DFT (PBEsol) gives ordered PtGe0.5Sn0.5 in Pmmn an energy of formation of -0.53 eV per atom.

hybrid DFT (HSE06) predicts that BaNiF6 in R-3m has an energy of formation of -2.63 eV per atom.